Simulation summary

CCSD(T)//ωB97X-D3(BJ) run on gas-phase dissociative electron attachment e⁻ + InMe3(CO) → InMe3⁻ + CO (remark: not checked against measurements) finished: thermodynamic threshold (T = 0 K) = -0.10 eV
r2SCAN-D4//ωB97X-D3(BJ) run on ion-pair production in the gas phase (e + BHBr → BH⁺ + Br⁻ + e) (remark: not checked against measurements) finished: thermodynamic threshold (T = 0 K) = 10.25 eV
ωB97M-V//ωB97X-D3(BJ) run on the gas-phase dissociative electron attachment e⁻ + Ge(OEt)2 → Ge(OEt)⁻ + OEt (remark: not checked against measurements; a structure keeps a stray imaginary mode) finished: thermodynamic threshold (T = 0 K) = 3.27 eV
ωB97M-V//ωB97X-D3(BJ) run on gas-phase dissociative ionization e⁻ + SiH2(NsBu2) → SiH2⁺ + NsBu2 + 2 e⁻ (remark: not checked against measurements) finished: thermodynamic threshold (T = 0 K) = 11.81 eV